r²SCAN run on NaHf6O2(CN2)3F15 (P-6m2) finished: D_calc = 4.78 g/cc, ΔE vs. competing phases = 69 meV per atom, cohesive energy Ec = 6.18 eV/atom
r²SCAN run on cubic BaPbTiNbO6 (F-43m, cubic) finished: D_calc = 7.41 g/cc, cohesive energy Ec = 6.11 eV/atom, N(EF) = 0.24 per eV per atom
r²SCAN run on tetragonal Hf3Zr4TiO16 (I-4m2, tetragonal) finished: D_calc = 7.59 g/cc, ΔE vs. competing phases = 42 meV per atom, cohesive energy Ec = 7.50 eV/atom
HSEsol run on rock-salt SnSe (Fm-3m) finished: D_calc = 6.27 g/cc, ΔE vs. competing phases = 38 meV per atom; vs experimental value: SnSe (Pnma): density = 6.18 g/cm³ (theoretical (fully dense) density)
r²SCAN run on NaNb3O6F3 (C2) finished: D_calc = 4.15 g/cc, cohesive energy Ec = 6.08 eV/atom, N(EF) = 0.195 per eV per atom
r2SCAN+U run on monoclinic MgCo2(AsO4)2 (C2/m, monoclinic) finished: D_calc = 4.99 g/cc, ΔE vs. competing phases = 29 meV per atom
r2SCAN+rVV10 run on monoclinic OsAs2P2 (P21/c, monoclinic) finished: D_calc = 7.86 g/cc, ΔE vs. competing phases = 100 meV per atom, cohesive energy Ec = 4.63 eV/atom
r²SCAN run on cubic VCr (Fd-3m, cubic) finished: D_calc = 6.90 g/cc, ΔE vs. competing phases = 81 meV per atom, cohesive energy Ec = 4.00 eV/atom, N(EF) = 1.05 per eV per atom
r²SCAN run on antiperovskite Sr3BiN finished: D_calc = 5.66 g/cc, ΔE vs. competing phases = -167 meV per atom, cohesive energy Ec = 3.56 eV/atom
r²SCAN run on orthorhombic antiperovskite Sr3SiO finished: D_calc = 3.97 g/cc, ΔE vs. competing phases = -19 meV per atom, cohesive energy Ec = 4.07 eV/atom
r²SCAN run on Ag4CdP12 (Pbcn) finished: D_calc = 4.59 g/cc, ΔE vs. competing phases = 11 meV per atom, cohesive energy Ec = 3.20 eV/atom
r²SCAN run on cubic Ba2BiHfO6 (Fm-3m, cubic) finished: D_calc = 8.02 g/cc, ΔE vs. competing phases = 69 meV per atom, cohesive energy Ec = 5.73 eV/atom, N(EF) = 0.23 per eV per atom